First-principles data

Q: What does PBE+D3(BJ) give for Al2B4N5As in No. 156 (at 1.5 GPa)?
A: The density of states within about 0.4 eV of the Fermi level is 0.157 states/eV per atom.